Calculated properties

Br6CdInTl, thin film exposing the (11-20) face, roughly 10 angstroms thick | HSE06 hybrid DFT | CBM depth below vacuum 3.75 eV
Bi3Mg8Pt2 (Cmmm, no. 65) | DFT (PBEsol) | heat of formation -0.37 eV per atom
SeSn3Te2 (P-3m1, no. 164), Cl at the Se position (Cl_Se), sublattice concentration 1/4 | r2SCAN meta-GGA | lattice constant a 4.460 Å | lattice parameter c 10.76 Å | ⟨dNN⟩ (dopant site, 6-fold coordination) 3.120 Å | volume change per atom 1.255 %
CaCo2SiGe (I4mm), As substituting for Si, 1 in 5 | SCAN+rVV10 (remark: doubtful: it includes the strain energy of another functional's geometry) | substitution energy -0.24 eV